Relaxed structures from a DFT study of the Mo-terminated A15 Mo3Si(001) / 7 F atoms per nm² / Mo2Si-terminated A15 Mo3Si(001) junction

They can include metastable forms and reference structures, such as a clean host or a free molecule. Learned potentials proposed many of the starting structures, and made any amorphous part.

One of the parted halves (F2Mo45Si15), relaxed in r2SCAN with the first 24 atoms held:
62
Lattice="6.9069 0 0 -3.4535 10.3604 0 0 0 37" pbc="T T F"
Mo 1.727 1.727 6.5
Mo -1.727 5.18 6.5
Mo 1.727 8.634 6.5
Si 0 0 7.721
Mo 4.317 0.863 7.721
Mo -0.863 2.59 7.721
Si 3.453 3.453 7.721
Mo 0.863 4.317 7.721
Mo 2.59 6.044 7.721
Si 0 6.907 7.721
Mo -2.59 7.77 7.721
Mo -0.863 9.497 7.721
Mo 1.727 1.727 8.942
Mo -1.727 5.18 8.942
Mo 1.727 8.634 8.942
Si 3.453 0 10.163
Mo 6.044 0.863 10.163
Mo 4.317 2.59 10.163
Si 0 3.453 10.163
Mo 2.59 4.317 10.163
Mo 0.863 6.044 10.163
Si 3.453 6.907 10.163
Mo -0.863 7.77 10.163
Mo -2.59 9.497 10.163
Mo 1.727 1.717 11.42
Mo -1.722 5.191 11.419
Mo 1.724 8.629 11.424
Mo 4.315 0.863 12.601
Mo -0.863 2.587 12.584
Si 3.458 3.457 12.588
Mo 0.867 4.307 12.592
Mo 2.585 6.042 12.596
Si 0.008 6.902 12.614
Mo -2.584 7.773 12.593
Mo -0.86 9.502 12.61
Si 3.45 10.355 12.594
Mo 1.742 1.714 13.907
Mo -1.706 5.173 13.897
Mo 1.715 8.648 13.915
Mo 6.034 0.851 14.994
Mo 4.324 2.591 14.987
Si 0.02 3.451 14.996
Mo 2.607 4.315 15.004
Mo 0.871 6.041 15.044
Si 3.451 6.894 14.97
Mo -0.848 7.77 15.016
Mo -2.587 9.484 15.009
Si 3.454 0.005 15.102
Mo 1.72 1.754 16.427
Mo 5.125 5.274 16.445
Mo 1.747 8.59 16.45
Mo 6.007 2.639 17.246
Si 4.274 7.824 17.217
Mo 0.88 4.251 17.32
Mo 2.661 5.97 17.271
Si 0.014 0.05 17.397
Mo 4.378 0.933 17.358
Si 3.456 3.435 17.416
Mo -0.863 9.453 17.401
Mo -0.04 7.007 17.572
F 1.093 5.794 18.921
F 3.411 0.073 19.037

One of the parted halves (F3Mo39Si13), relaxed in r2SCAN with the first 24 atoms held:
55
Lattice="6.9069 0 0 -3.4535 10.3604 0 0 0 37" pbc="T T F"
Mo 5.107 1.693 25.35
Mo 1.654 5.146 25.35
Mo -1.799 8.6 25.35
Mo 2.517 0.83 26.571
Mo 0.791 2.556 26.571
Si 3.381 3.42 26.571
Mo -0.936 4.283 26.571
Mo 4.244 6.01 26.571
Si -0.073 6.873 26.571
Mo 2.517 7.737 26.571
Mo 0.791 9.463 26.571
Si 3.381 10.327 26.571
Mo 5.107 1.693 27.792
Mo 1.654 5.146 27.792
Mo -1.799 8.6 27.792
Mo 0.791 0.83 29.013
Mo 2.517 2.556 29.013
Si -0.073 3.42 29.013
Mo 4.244 4.283 29.013
Mo -0.936 6.01 29.013
Si 3.381 6.873 29.013
Mo 0.791 7.737 29.013
Mo 2.517 9.463 29.013
Si -0.073 10.327 29.013
F 3.187 10.359 17.858
F 2.026 4.261 18.61
Si 3.299 0.013 19.4
Mo 0.859 0.751 19.414
Mo 2.506 2.466 19.487
F -2.242 6.818 19.488
Mo 2.222 9.477 19.607
Mo 5.074 1.629 20.448
Mo -1.805 8.584 20.404
Mo 1.656 5.161 20.508
Si 3.438 3.49 21.626
Mo 4.278 6.06 21.605
Mo 0.777 2.59 21.668
Si 0.001 6.853 21.666
Mo 2.511 7.736 21.727
Mo 0.765 9.458 21.75
Si 3.423 10.341 21.698
Mo 2.528 0.867 21.813
Mo -0.911 4.312 21.79
Mo 5.08 1.682 22.85
Mo -1.798 8.608 22.828
Mo 1.695 5.146 22.876
Mo 0.784 0.837 24.139
Mo 2.517 2.576 24.124
Si -0.075 3.416 24.139
Mo 4.239 4.28 24.11
Mo -0.928 6.014 24.105
Si 3.417 6.859 24.119
Mo 0.795 7.713 24.141
Mo 2.523 9.467 24.108
Si -0.075 10.311 24.182

One of the parted halves (F2Mo43Si14), relaxed in r2SCAN with the first 24 atoms held:
59
Lattice="6.9069 0 0 -3.4535 10.3604 0 0 0 37" pbc="T T F"
Mo 1.727 1.727 6.5
Mo -1.727 5.18 6.5
Mo 1.727 8.634 6.5
Si 0 0 7.721
Mo 4.317 0.863 7.721
Mo -0.863 2.59 7.721
Si 3.453 3.453 7.721
Mo 0.863 4.317 7.721
Mo 2.59 6.044 7.721
Si 0 6.907 7.721
Mo -2.59 7.77 7.721
Mo -0.863 9.497 7.721
Mo 1.727 1.727 8.942
Mo -1.727 5.18 8.942
Mo 1.727 8.634 8.942
Si 3.453 0 10.163
Mo 6.044 0.863 10.163
Mo 4.317 2.59 10.163
Si 0 3.453 10.163
Mo 2.59 4.317 10.163
Mo 0.863 6.044 10.163
Si 3.453 6.907 10.163
Mo -0.863 7.77 10.163
Mo -2.59 9.497 10.163
Mo 1.726 1.727 11.407
Mo -1.716 5.18 11.419
Mo 1.714 8.634 11.419
Mo 4.32 0.852 12.582
Mo 6.037 2.601 12.582
Si 3.437 3.457 12.592
Mo 0.863 4.333 12.597
Mo 2.592 6.055 12.615
Si -0.002 6.907 12.634
Mo 4.312 7.759 12.615
Mo -0.865 9.481 12.596
Si -3.44 10.357 12.592
Mo 1.724 1.727 13.878
Mo 5.142 5.18 13.894
Mo 1.761 8.633 13.894
Si 3.408 0.018 14.977
Mo 6.051 0.878 14.961
Mo 4.303 2.575 14.961
Si 0.039 3.434 14.977
Mo 2.588 4.332 15.046
Mo -2.593 9.482 15.046
Mo 0.855 6.076 15.052
Si 3.451 6.907 15.144
Mo -0.86 7.737 15.052
Mo -1.489 5.126 16.329
Mo 1.484 8.687 16.328
Mo 1.723 1.727 16.444
Mo 4.247 0.833 17.247
Mo -0.8 2.619 17.248
Si 6.786 0.062 17.303
Si 3.569 3.391 17.303
Mo 0.96 4.402 17.355
Mo -0.967 9.412 17.356
F 1.316 5.16 19.017
F -1.318 8.654 19.018

One of the parted halves (F3Mo41Si14), relaxed in r2SCAN with the first 24 atoms held:
58
Lattice="6.9069 0 0 -3.4535 10.3604 0 0 0 37" pbc="T T F"
Mo 5.107 1.693 25.35
Mo 1.654 5.146 25.35
Mo -1.799 8.6 25.35
Mo 2.517 0.83 26.571
Mo 0.791 2.556 26.571
Si 3.381 3.42 26.571
Mo -0.936 4.283 26.571
Mo 4.244 6.01 26.571
Si -0.073 6.873 26.571
Mo 2.517 7.737 26.571
Mo 0.791 9.463 26.571
Si 3.381 10.327 26.571
Mo 5.107 1.693 27.792
Mo 1.654 5.146 27.792
Mo -1.799 8.6 27.792
Mo 0.791 0.83 29.013
Mo 2.517 2.556 29.013
Si -0.073 3.42 29.013
Mo 4.244 4.283 29.013
Mo -0.936 6.01 29.013
Si 3.381 6.873 29.013
Mo 0.791 7.737 29.013
Mo 2.517 9.463 29.013
Si -0.073 10.327 29.013
F 3.305 3.579 17.799
F 1.945 8.182 17.972
F -1.42 7.612 18.505
Mo 2.436 2.528 19.433
Si -0.053 3.44 19.385
Mo 4.418 4.291 19.395
Mo -0.86 5.918 19.447
Si 3.318 0.074 19.453
Mo 0.718 0.895 19.461
Mo 2.444 9.157 19.489
Mo -1.996 8.732 20.241
Mo 5.128 1.687 20.324
Mo 1.631 5.133 20.432
Si 3.412 3.437 21.678
Mo 4.271 6.034 21.657
Si -0.039 6.892 21.699
Mo 2.537 7.733 21.694
Mo 0.795 9.457 21.722
Si 6.822 0.006 21.751
Mo 2.522 0.842 21.783
Mo 0.799 2.563 21.783
Mo -0.914 4.277 21.798
Mo 5.091 1.699 22.835
Mo 1.667 5.14 22.841
Mo -1.794 8.603 22.806
Mo 2.526 2.565 24.139
Mo 4.238 4.286 24.134
Mo -0.929 6.017 24.126
Si 3.393 6.875 24.129
Mo 0.79 7.729 24.139
Mo 2.521 9.462 24.134
Mo 0.789 0.823 24.159
Si -0.071 3.415 24.185
Si -0.071 10.315 24.164

One of the parted halves (F2Mo44Si14), relaxed in r2SCAN with the first 24 atoms held:
60
Lattice="6.9069 0 0 -3.4535 10.3604 0 0 0 37" pbc="T T F"
Mo 1.727 1.727 6.5
Mo -1.727 5.18 6.5
Mo 1.727 8.634 6.5
Si 0 0 7.721
Mo 4.317 0.863 7.721
Mo -0.863 2.59 7.721
Si 3.453 3.453 7.721
Mo 0.863 4.317 7.721
Mo 2.59 6.044 7.721
Si 0 6.907 7.721
Mo -2.59 7.77 7.721
Mo -0.863 9.497 7.721
Mo 1.727 1.727 8.942
Mo -1.727 5.18 8.942
Mo 1.727 8.634 8.942
Si 3.453 0 10.163
Mo 6.044 0.863 10.163
Mo 4.317 2.59 10.163
Si 0 3.453 10.163
Mo 2.59 4.317 10.163
Mo 0.863 6.044 10.163
Si 3.453 6.907 10.163
Mo -0.863 7.77 10.163
Mo -2.59 9.497 10.163
Mo 1.727 1.727 11.417
Mo -1.717 5.183 11.421
Mo 1.717 8.63 11.421
Mo 4.319 0.86 12.586
Mo 6.041 2.595 12.587
Si 3.454 3.466 12.598
Mo 0.866 4.321 12.6
Mo 2.596 6.046 12.607
Si 0.001 6.907 12.617
Mo 4.31 7.769 12.606
Mo -0.867 9.493 12.598
Si 3.452 10.349 12.596
Mo 1.724 1.728 13.883
Mo -1.73 5.196 13.914
Mo 1.729 8.62 13.913
Si 3.426 0.008 14.993
Mo 6.044 0.874 14.975
Mo 4.319 2.583 14.976
Si 0.026 3.45 14.998
Mo 2.593 4.307 15.035
Mo 0.885 6.055 15.047
Mo -0.887 7.762 15.041
Mo -2.595 9.505 15.035
Si 3.452 6.906 15.081
Mo 1.727 1.726 16.426
Mo -1.616 5.17 16.408
Mo 1.61 8.65 16.4
Mo 4.254 0.792 17.257
Mo -0.806 2.66 17.257
Mo 1.019 4.41 17.291
Mo -1.017 9.396 17.291
Si 6.814 0.106 17.379
Si 3.543 3.346 17.384
Mo -0.008 6.895 17.547
F 1.042 5.694 18.917
F -1.041 8.122 18.917

One of the parted halves (F3Mo40Si14), relaxed in r2SCAN with the first 24 atoms held:
57
Lattice="6.9069 0 0 -3.4535 10.3604 0 0 0 37" pbc="T T F"
Mo 5.107 1.693 25.35
Mo 1.654 5.146 25.35
Mo -1.799 8.6 25.35
Mo 2.517 0.83 26.571
Mo 0.791 2.556 26.571
Si 3.381 3.42 26.571
Mo -0.936 4.283 26.571
Mo 4.244 6.01 26.571
Si -0.073 6.873 26.571
Mo 2.517 7.737 26.571
Mo 0.791 9.463 26.571
Si 3.381 10.327 26.571
Mo 5.107 1.693 27.792
Mo 1.654 5.146 27.792
Mo -1.799 8.6 27.792
Mo 0.791 0.83 29.013
Mo 2.517 2.556 29.013
Si -0.073 3.42 29.013
Mo 4.244 4.283 29.013
Mo -0.936 6.01 29.013
Si 3.381 6.873 29.013
Mo 0.791 7.737 29.013
Mo 2.517 9.463 29.013
Si -0.073 10.327 29.013
F 6.791 0.047 17.8
F 4.718 5.192 17.778
F 3.847 8.076 18.784
Si 3.368 0.045 19.394
Mo 0.79 0.889 19.41
Mo 4.349 4.4 19.416
Mo 2.586 2.595 19.483
Si 0.037 3.381 19.455
Mo 2.387 9.4 19.517
Mo 5.093 1.761 20.33
Mo -1.845 8.644 20.399
Mo 1.832 5.12 20.463
Si -0.082 6.889 21.58
Mo -0.934 4.318 21.715
Mo 4.222 6.029 21.727
Mo 2.517 7.7 21.728
Mo 0.809 9.457 21.683
Si 3.379 10.347 21.675
Mo 2.525 0.842 21.763
Mo 0.779 2.55 21.794
Si 3.407 3.4 21.766
Mo 5.12 1.68 22.832
Mo -1.804 8.611 22.824
Mo 1.633 5.142 22.851
Mo 0.791 0.82 24.139
Mo 4.246 4.293 24.136
Mo -0.924 6.025 24.121
Si 3.38 6.869 24.146
Mo 0.78 7.729 24.121
Mo 2.519 9.459 24.107
Mo 2.519 2.567 24.161
Si -0.092 3.422 24.164
Si -0.067 10.32 24.16

One of the parted halves (F3Mo43Si14), relaxed in r2SCAN with the first 24 atoms held:
60
Lattice="6.9069 0 0 -3.4535 10.3604 0 0 0 37" pbc="T T F"
Mo 1.727 1.727 6.5
Mo -1.727 5.18 6.5
Mo 1.727 8.634 6.5
Si 0 0 7.721
Mo 4.317 0.863 7.721
Mo -0.863 2.59 7.721
Si 3.453 3.453 7.721
Mo 0.863 4.317 7.721
Mo 2.59 6.044 7.721
Si 0 6.907 7.721
Mo -2.59 7.77 7.721
Mo -0.863 9.497 7.721
Mo 1.727 1.727 8.942
Mo -1.727 5.18 8.942
Mo 1.727 8.634 8.942
Si 3.453 0 10.163
Mo 6.044 0.863 10.163
Mo 4.317 2.59 10.163
Si 0 3.453 10.163
Mo 2.59 4.317 10.163
Mo 0.863 6.044 10.163
Si 3.453 6.907 10.163
Mo -0.863 7.77 10.163
Mo -2.59 9.497 10.163
Mo 1.733 1.731 11.414
Mo 1.71 8.635 11.389
Mo 5.181 5.167 11.46
Si 0.003 0 12.584
Mo 4.312 0.864 12.599
Mo -0.865 2.598 12.598
Si 3.445 3.47 12.608
Mo 0.872 4.313 12.599
Mo 2.589 6.05 12.602
Si -0.01 6.881 12.591
Mo 4.304 7.773 12.576
Mo -0.862 9.496 12.614
Mo 1.732 1.706 13.896
Mo 1.714 8.647 13.855
Mo 5.152 5.207 13.976
Mo -0.836 7.756 14.942
Mo 6.035 0.856 14.977
Mo 4.335 2.585 14.975
Si 0.039 3.435 15.002
Mo 0.879 6.046 15.028
Si 3.432 6.92 15.031
Mo -2.583 9.464 15.01
Si 3.428 0.018 15.087
Mo 2.61 4.318 15.063
Mo 1.708 8.651 16.241
Mo 1.705 1.715 16.432
Mo -1.272 5.204 16.602
Mo -1.201 9.058 17.136
Mo -0.825 2.53 17.23
Si 3.594 3.287 17.33
Si 6.82 0.036 17.355
Mo 4.189 0.7 17.392
Mo 0.986 4.509 17.366
F -1.531 6.959 17.798
F -0.078 9.948 18.869
F 1.443 5.353 18.959

One of the parted halves (F2Mo41Si14), relaxed in r2SCAN with the first 24 atoms held:
57
Lattice="6.9069 0 0 -3.4535 10.3604 0 0 0 37" pbc="T T F"
Mo 5.107 1.693 25.35
Mo 1.654 5.146 25.35
Mo -1.799 8.6 25.35
Mo 2.517 0.83 26.571
Mo 0.791 2.556 26.571
Si 3.381 3.42 26.571
Mo -0.936 4.283 26.571
Mo 4.244 6.01 26.571
Si -0.073 6.873 26.571
Mo 2.517 7.737 26.571
Mo 0.791 9.463 26.571
Si 3.381 10.327 26.571
Mo 5.107 1.693 27.792
Mo 1.654 5.146 27.792
Mo -1.799 8.6 27.792
Mo 0.791 0.83 29.013
Mo 2.517 2.556 29.013
Si -0.073 3.42 29.013
Mo 4.244 4.283 29.013
Mo -0.936 6.01 29.013
Si 3.381 6.873 29.013
Mo 0.791 7.737 29.013
Mo 2.517 9.463 29.013
Si -0.073 10.327 29.013
F 1.968 8.362 17.856
F -1.393 7.601 18.516
Si 3.274 0.098 19.439
Si -0.047 3.419 19.363
Mo -0.848 5.895 19.445
Mo 2.433 9.238 19.439
Mo 0.72 0.885 19.51
Mo 2.52 2.612 19.484
Mo 4.349 4.259 19.495
Mo -2.03 8.698 20.243
Mo 5.118 1.684 20.32
Mo 1.617 5.15 20.397
Si 3.396 3.433 21.749
Mo 4.277 6.045 21.655
Si -0.041 6.891 21.692
Mo 2.544 7.728 21.691
Mo 0.789 9.455 21.703
Mo 2.511 0.831 21.784
Mo 0.794 2.563 21.781
Mo -0.911 4.276 21.787
Si 3.351 10.357 21.757
Mo 5.093 1.697 22.838
Mo 1.665 5.153 22.838
Mo -1.791 8.601 22.804
Mo 4.242 4.288 24.146
Mo -0.929 6.021 24.122
Si 3.394 6.875 24.123
Mo 0.792 7.733 24.136
Mo 2.519 9.461 24.138
Mo 0.79 0.823 24.152
Mo 2.524 2.567 24.158
Si -0.072 3.418 24.176
Si -0.072 10.316 24.156
